DFT results

K4BaO(CN2)2 [C2/m], (021) facet by DFT-r2SCAN -> surface energy 0.3 J/m2
CuNi2O4 [Fd-3m], (111) facet by DFT-r2SCAN -> surface energy 1.3 J/m2
AgInSiSe4 [I-4], (100) surface by DFT-r2SCAN -> surface energy 0.4 J/m2
CuBe3AlO5 [P63mc], (20-21) facet by r²SCAN+U (remark: may be polar) -> surface energy 1.5 J/m2
BiCu16Ga8Al7Te32 [P-4], (111) surface by DFT-r2SCAN (remark: may be polar) -> surface energy 0.5 J/m2
LiMg4RhF12 [I41md], (211) facet by DFT-r2SCAN (remark: may be polar) -> surface energy 0.9 J/m2
AcVO4 [P21/c], (110) surface by DFT-r2SCAN -> surface energy 0.6 J/m2
AlMo3Si2ON8H3 [P3m1], (10-14) surface by r²SCAN+D4 (remark: may be polar) -> surface energy 2.9 J/m2
Sr2MgTeO6 [C2/m], (010) facet by DFT-r2SCAN -> surface energy 1.4 J/m2
La3Cu2Sb4 [I-42d], (100) facet by DFT-r2SCAN -> surface energy 0.9 J/m2
Nb3Ni2Si [Imma], (100) facet, non-spin-polarized by DFT-r2SCAN -> surface energy 2.4 J/m2
CsBa2AgHg2Te2Se2F2 [Cm], (010) facet by DFT-r2SCAN (remark: may be polar) -> surface energy 0.7 J/m2